Calculated properties

We ran r2SCAN+U on FeLi$_{3}$O$_{14}$P$_{4}$V (space group No. 1) and found that its net moment is 0.26 μB/atom.
When AgCu(NH3)4(SCN)3 (space group C2/m) is calculated with r2SCAN+rVV10, the net moment is 0.00 μB/atom.
When Ba$_{2}$BeS$_{5}$U (space group No. 36) is calculated with r2SCAN+rVV10, the net moment is 0.00 μB/atom.
When Li$_{3}$Np$_{3}$RuS$_{8}$ (space group No. 166) is calculated with DFT (r2SCAN), the net moment is 0.67 μB/atom.
When MnNa$_{2}$O$_{6}$Os (space group No. 87) is calculated with r2SCAN+U, the net moment is 0.35 μB/atom.
We ran DFT (r2SCAN) on Rb4CuGe2O7 (space group P-1) and found that its net moment is 0.00 μB/atom.
We ran DFT (r2SCAN) on FeV$_{10}$ (space group No. 12) and found that its net moment is 0.14 μB/atom.
When CrLi$_{4}$O$_{6}$Si (space group No. 5) is calculated with r2SCAN+U, the net moment is 0.17 μB/atom.
We ran DFT (r2SCAN) on O$_{6}$PaSiV (space group No. 149) and found that its net moment is 0.00 μB/atom.
We ran r2SCAN+U on Ac$_{2}$O$_{7}$Pu$_{2}$ (space group No. 227) and found that its net moment is 0.73 μB/atom.
When Br$_{5}$Li$_{2}$Mn (space group No. 8) is calculated with r2SCAN+U+rVV10, the net moment is 0.00 μB/atom.
We ran r2SCAN+U+rVV10 on Cl$_{6}$CsPuV (space group No. 149) and found that its net moment is 0.22 μB/atom.
When C$_{2}$Mn$_{4}$SiZn (space group No. 187) is calculated with DFT (r2SCAN), the net moment is 0.00 μB/atom.
When Nb$_{3}$TaV (space group No. 12) is calculated with DFT (r2SCAN), the net moment is 0.00 μB/atom.
When Nb$_{3}$PdTi$_{6}$ (space group No. 11) is calculated with DFT (r2SCAN), the net moment is 0.00 μB/atom.
When La8FeAg2 (space group C2/m) is calculated with DFT (r2SCAN), the net moment is 0.00 μB/atom.
When Cr$_{3}$NiSb$_{4}$ (space group No. 164) is calculated with DFT (r2SCAN), the net moment is 0.55 μB/atom.
We ran DFT (r2SCAN) on CaN$_{6}$Np$_{2}$Sr$_{3}$ (space group No. 12) and found that its net moment is 0.00 μB/atom.
We ran DFT (r2SCAN) on CrFe$_{5}$Ni$_{6}$ (space group No. 12) and found that its net moment is 1.24 μB/atom.
We ran r2SCAN+rVV10 on Fr2RuCl6 (space group Fm-3m) and found that its net moment is 0.22 μB/atom.
We ran r2SCAN+rVV10 on Br$_{4}$CaEu (space group No. 10) and found that its net moment is 1.17 μB/atom.
When EuBi2 (space group I41/amd) is calculated with r2SCAN+rVV10, the net moment is 0.00 μB/atom.
We ran DFT (r2SCAN) on CoFeP$_{2}$ (space group No. 26) and found that its net moment is 0.06 μB/atom.
When Cl$_{2}$Cu$_{3}$O$_{4}$Ra$_{2}$ (space group No. 139) is calculated with r2SCAN+U, the net moment is 0.09 μB/atom.
When Ge$_{4}$Ni$_{3}$RhY$_{2}$ (space group No. 115) is calculated with DFT (r2SCAN), the net moment is 0.00 μB/atom.
When Ni$_{7}$O$_{24}$P$_{6}$ (space group No. 2) is calculated with r2SCAN+U, the net moment is 0.27 μB/atom.
We ran DFT (r2SCAN) on CrRh6In5 (space group Cmmm) and found that its net moment is 0.00 μB/atom.
When PtScZr$_{2}$ (space group No. 71) is calculated with DFT (r2SCAN), the net moment is 0.00 μB/atom.
When CdUMoO6 (space group P42nm) is calculated with r2SCAN+U, the net moment is 0.22 μB/atom.
We ran r2SCAN+U on Mn3FeNb8O24 (space group P2) and found that its net moment is 0.03 μB/atom.
When Pt3CrTe8 (space group C2/m) is calculated with r2SCAN+rVV10, the net moment is 0.00 μB/atom.
We ran DFT (r2SCAN) on CuZnTi(PO4)3 (space group R3c) and found that its net moment is 0.00 μB/atom.